Q: What does rVV10 give for ZrSe2 (Fm-3m)?
A: The formation energy is -1.00 eV per atom.

Q: What does PBE+U give for CrEu2C2 (Pnma, No. 62)?
A: The formation energy is 0.22 eV per atom.

Q: What does DFT (PBE) give for GaMnSm3S7 (P63, No. 173)?
A: The formation energy is -1.84 eV per atom.

Task: estimate the PET-MAD-S 1.6 (machine-learned potential) result for ordered W0.5Mo0.5Se0.25Te1.75 (Pm, No. 6) (remark: doubtful: it includes the strain energy of another functional's geometry).
Answer: formation energy -0.25 eV per atom

Task: estimate the DFT (PBE) result for AgLi2Cl3 (C2/m, No. 12).
Answer: formation energy -1.36 eV per atom

Task: estimate the DFT (PBEsol) result for TaHfCSi (R3m, No. 160).
Answer: formation energy -0.61 eV per atom

Q: What does MACE-MPA-0 (machine-learned potential) give for Ba2NdIn (Fm-3m)?
A: The formation energy is 0.02 eV per atom.

Task: estimate the DFT (PBEsol) result for CaZrPd4Bi2 (R-3m).
Answer: formation energy -0.60 eV per atom

Q: What does DFT (r2SCAN) give for ordered AgPS1.5Te1.5 (Cm, No. 8) (remark: doubtful: it includes the strain energy of another functional's geometry)?
A: The formation energy is -0.08 eV per atom.

Q: What does BLYP give for ZrRu2PbO6 (P4/mmm, No. 123) (remark: doubtful: it includes the strain energy of another functional's geometry)?
A: The formation energy is -1.26 eV per atom.

Task: estimate the SevenNet-0 (machine-learned potential) result for CuCs2SbF6 (P4/mmm, No. 123).
Answer: formation energy -2.20 eV per atom

Q: What does DFT-LDA give for Si3C2Sn (P3m1) (remark: doubtful: it includes the strain energy of another functional's geometry)?
A: The formation energy is 0.16 eV per atom.